According to r2SCAN, a neutral vacant arsenic site (VAs) (site 1 of 2) in Al₃P₂As (Pm) (48-atom cell) has a total spin moment ms of the cell of 1 Bohr magnetons and a largest local spin magnetic moment μ_spin of 0.072 Bohr magnetons.
At the r2SCAN level, a neutral cobalt-on-lithium antisite defect (CoLi) in CoZrLiGe (F4̄3m) (32-atom cell) shows a total spin moment ms of the cell of 2 Bohr magnetons and a largest local spin magnetic moment μ_spin of 1.588 Bohr magnetons.